Calculated properties

Zn4CdMgO6 (Cmmm, orthorhombic) by DFT (LDA) (remark: doubtful: the gap is so narrow that the bands may be inverted) => electron effective mass m* 0.21 m₀
Cu2ZnGa2Se4S (Cm) by DFT-PBEsol => alloy formation enthalpy from the Cm parent compounds Cu2ZnGa2S5 and Cu2ZnGa2Se5 7.272 meV atom⁻¹
Ti4CSb2, slab model of the (001) surface, slab thickness of about 14 Å, indexed in the ordered cell, Ti atoms nearest the surface replaced with V by hybrid DFT (HSE06) => net magnetization 0.30 Bohr magnetons per atom
Sc2Ge (P4/nmm, tetragonal) by HSE03 => electronic DOS in a window of about ±0.2 eV centered on the Fermi energy 0.421 states/eV per atom
Al3Cu2Ag2 (R3m, rhombohedral), neutral Cu vacancy (V_Cu) (next to 6 Al and 6 Cu), supercell size: 28 atoms, reference: pure elements by PET-OMat-S (machine-learned potential) => formation energy E_f 0.90 eV
TlYSSe (P6_3mc, hexagonal) by DFT (r2SCAN) => cell volume per atom 27.7 Å³ per atom
SnRhY2(010) slab (P2_1/m, monoclinic), thickness t = 7.7 Å by DFT (r2SCAN) => E_surf 1.24 J/m^2
CdSnO2 (P21/m), Sb substituting for Sn (site 1 of 2), 1 in 8 by r²SCAN+D3(BJ) => lattice parameter a 6.092 Å, lattice parameter b 5.655 Å, length of lattice vector c 7.689 Å, average distance from the dopant site to its 4 nearest neighbors 2.082 Å, volume change per atom 1.255 %
TaSn2S2Se4 (P3m1), neutral Ta vacancy, 36-atom cell by DFT (r2SCAN) => electronic DOS in a window of about ±0.4 eV centered on the Fermi energy 0.214 states/eV per atom
TaHg3 (Pm-3m), Pb substituting for Hg, 16.7% Pb by DFT-PBEsol => electronic DOS in a window of about ±0.4 eV centered on the Fermi energy 0.526 states/eV per atom
ordered Ge0.875Si0.125 (P-4m2, tetragonal), neutral native Si interstitial (Si_i), Si-rich environment, 32 atoms per supercell by AM05 (remark: doubtful) => formation energy E_f 3.27 eV
Co3Ti2Si(10-10) slab (P6_3/mmc, hexagonal), thickness t = 4.1 Å by hybrid DFT (HSE06) (remark: doubtful: it includes the strain energy of another functional's geometry) => E_surf 2.82 J/m^2
Ti2CuAl (P21/m), (001) surface, 15.0 Å film by DFT (r2SCAN) => nearest-neighbor distance averaged over all atoms 2.621 Å, slab thickness between the outermost nuclei 12.95 Å, minimum atomic pair distance r_min 2.509 Å
VIn2AlO6 (R3) by DFT (r2SCAN) => lattice parameter a 5.216 Å, length of lattice vector c 13.68 Å
CaMgAuAl (C2/m), (001) surface, 15.1 Å film by hybrid DFT (HSE06) => electron work function 3.25 eV
CuAl2-type diiron boride, O atom occupying a B lattice site (O_B), dopant: O, 25% by PBEsol+U+SOC => electronic DOS in a window of about ±0.4 eV centered on the Fermi energy 0.324 states/eV per atom, M_tot per cell 22.74 Bohr magnetons, largest local spin magnetic moment μ_spin 2.982 Bohr magnetons, largest single-atom μ_orb (magnitude) 0.231 Bohr magnetons
La2PdAl2 (C2/m), (001) surface, 9.2 Å film by OFR2 (remark: doubtful: it includes the strain energy of another functional's geometry) => E_surf 1.02 J/m^2
InGa5AsSb5 (P2) by hybrid DFT (HSE06) => calculated largest energy gap near the Fermi level 0.570 eV, calculated ε(lowest unoccupied) − ε(highest occupied) 0.570 eV
BiNa2Rb(100) slab (Pmmn, orthorhombic), thickness t = 10.9 Å by hybrid DFT (HSE06) => E_surf 0.31 J/m^2
GaNiFe2(100) slab (I4/mmm, tetragonal), thickness t = 6.9 Å by hybrid DFT (HSE06) (remark: doubtful) => electron work function 4.21 eV
Sn2GeSi3N8 (R3m, rhombohedral), Sb atom occupying a Sn lattice site (Sb_Sn) (4-fold site), substituted fraction x = 1/4 by TASK => calculated largest energy gap near the Fermi level 1.623 eV, calculated ε(lowest unoccupied) − ε(highest occupied) 0.000 eV
TaHfS2Te2 (P3m1, trigonal), Sb atom occupying a S lattice site (Sb_S) (next to 3 Ta), substituted fraction x = 1/8 by HSE06+D3(BJ) => electronic DOS in a window of about ±0.4 eV centered on the Fermi energy 0.341 states/eV per atom
breyite (CaSiO3) (P-1), Bi substituting for Si (site 1 of 3), 1 in 6 by hybrid DFT (HSE06) => substitution energy 8.35 eV
Ni2BaSi (P6_3/mmc, hexagonal) by HSE12 => electronic DOS in a window of about ±0.2 eV centered on the Fermi energy 0.515 states/eV per atom